First-principles data

With PBEsol on HSE06 geometries, we obtain for a pair made of a S substitutional on O and an O vacancy defect in monoclinic hafnium oxide (P21/c, monoclinic) (charge -1, spin 1/2, on the O site with 3 Hf at a mean 2.08 Å and the O site with 3 Hf at a mean 2.08 Å, about C1 symmetry, nucleus: Hf with 7 O at 2.05 to 2.24 Å, 3.49 Å from the atom with the most spin) (remark: this charge is never the stable one) a net spin on the atom (in its Voronoi cell) of 0.017 electrons.
Calculations on an interstitial Au atom in 4H-silicon carbide (4H polytype, charge +2, spin 1/2, about Cs symmetry, nucleus: Au with 4 C at 2.04 to 2.38 Å and 1 Si at 2.31 Å, part of the defect, 2.1 Å from the atom with the most spin) with DD-PBE0 on HSE06 geometries yield a net spin on the atom (in its Voronoi cell) of 0.165 electrons.